CuAl₃P₂Se₂ (P-4m2, #115) / r²SCAN / misfit strain for the best symmetry-preserving match to InP(001): 7.5 % / minimum matching area on InP(001) within 2% lattice mismatch: 140 Å² / misfit strain for the best simple symmetry-preserving match to InP(001): 7.5 % / lattice mismatch strain with the InP(001) substrate at the best simple match: 7.5 %